{"formula": "trigonal Al4V2O9", "sg": "#165", "xc": "r²SCAN+U", "density [g/cm³]": 4.33, "energy above competing phases [meV/atom]": 22}
{"formula": "tetragonal HfNi12Zn3", "sg": "#123", "xc": "r²SCAN", "bulk modulus [GPa]": 194}
{"formula": "orthorhombic TaMn2B4", "sg": "#71", "xc": "r²SCAN", "width of the hyperbolic range of photon energy [eV]": 0.00, "chroma C*": 5, "lightness L*": 79, "redness a*": 0.00, "yellowness b*": 5, "least plasma energy over polarisations [eV]": 3.74}
{"formula": "tetragonal Ag2HgSiSe4", "sg": "#121", "xc": "DD-RSH-CAM with spin-orbit coupling", "calculated band gap [eV]": 1.1}
{"formula": "SrMg2N2", "sg": "P-3m1", "case": "temperature: 300, mass of: Sr, mass: 24.3", "xc": "Boltzmann equation in the hybrid HSE06, with Sr's mass set to 24.3", "share of the lattice thermal conductivity that is tunnelling between modes at 300 K by the Boltzmann equation in HSE06, with one element's mass changed [%]": 2.70, "share of the heat-carrying phonons' scattering that is by four-phonon collisions at 300 K by the Boltzmann equation in HSE06, with one element's mass changed [%]": 5.2, "free path beyond which half of the heat is carried at 300 K by the Boltzmann equation in HSE06, with one element's mass changed [nm]": 20.5, "lattice thermal conductivity along a at 300 K by the Boltzmann equation in HSE06, with one element's mass changed [W/(m K)]": 15.01, "lattice thermal conductivity along b at 300 K by the Boltzmann equation in HSE06, with one element's mass changed [W/(m K)]": 15.01, "lattice thermal conductivity along c at 300 K by the Boltzmann equation in HSE06, with one element's mass changed [W/(m K)]": 12.15}
{"formula": "Sr4ZrN4", "sg": "P-1", "xc": "phonons at Γ and the response to a field (r²SCAN+rVV10)", "static permittivity, as AMSET was given it": 16.1, "polar phonon's effective energy [meV]": 47}
{"formula": "(10-12)-oriented hexagonal Ni2HfSb surface", "sg": "#194", "case": "no spin", "xc": "r²SCAN", "surface energy [J/m²]": 1.6}
{"formula": "CaMg2Bi2", "sg": "P-3m1", "xc": "HSE", "calculated least direct gap [eV]": 1.06, "density [g/cm³]": 5.59, "energy above competing phases [meV/atom]": -88, "experimental value": "density 5.8 g/cm³ (Al2CaSi2 type, direct density measurement)"}
{"formula": "Sc2InC MAX phase", "xc": "r²SCAN", "bulk modulus [GPa]": 90}
{"formula": "LuMnSi", "sg": "Pnma", "case": "(201) surface", "xc": "r²SCAN", "work function [eV]": 3.7}
{"formula": "trigonal ZnAlON", "sg": "#156", "case": "temperature: 300", "xc": "HSE", "lattice thermal conductivity in its best direction at 300 K by the Boltzmann equation in HSE06 [W/(m K)]": 65.98, "mean lattice thermal conductivity with one isotope of each element at 300 K by the Boltzmann equation in HSE06 [W/(m K)]": 64.92, "share of the heat-carrying phonons' scattering that is by four-phonon collisions at 300 K by the Boltzmann equation in HSE06 [%]": 5.4, "free path beyond which half of the heat is carried at 300 K by the Boltzmann equation in HSE06 [nm]": 181.8, "lattice thermal conductivity along a at 300 K by the Boltzmann equation in HSE06 [W/(m K)]": 65.98, "lattice thermal conductivity along b at 300 K by the Boltzmann equation in HSE06 [W/(m K)]": 65.98}
{"formula": "LaFeTeO6", "sg": "P-31c", "xc": "r²SCAN", "free path beyond which half of the heat is carried at 300 K by the Boltzmann equation in r2SCAN [nm]": 20.7, "share of the heat-carrying phonons' scattering that is by four-phonon collisions at 300 K by the Boltzmann equation in r2SCAN [%]": 4.4}
{"formula": "TiTaN", "sg": "P3m1", "xc": "GGA-PBEsol", "energy of formation [eV per atom]": -1.3}
{"formula": "(10-10)-oriented trigonal CaZn7O8 surface", "sg": "#156", "xc": "r²SCAN", "surface energy [J/m²]": 0.9}
{"formula": "orthorhombic La3NiGa", "sg": "#26", "xc": "r²SCAN", "volume [Å³ per atom]": 27}
{"formula": "monoclinic Al4Se3S2", "sg": "#12", "xc": "r²SCAN+rVV10", "volume [Å³ per atom]": 19}